{"formula": "(-111)-oriented monoclinic HfO2 after surface hydroxylation (2.3 × 10¹⁴ terminal and 2.3 × 10¹⁴ bridging OH groups/cm²)", "case": "surface O atom (bonded to 3 Hf, and to Ga of the adsorbate; 1.4 Å below the adsorbate-free surface's top heavy atom) beside the adsorbed product of the step O-H* + Ga(NMe2)3 → O-Ga(NMe2)2* + HNMe2, coverage 0.76 per nm²", "xc": "r2SCAN+rVV10", "remark": "the product may have lower forms", "min. O-Hf bond distance [Å]": 2.17, "max. O-Hf bond distance [Å]": 2.30, "surface–adsorbate O–Ga bond length [Å]": 1.93}